Simulation summary

compound; space group; system; functional; electron affinity [eV]
CdInAsS; R3m; (11-20) facet, thickness t = 6.3 Å; HISS; 3.85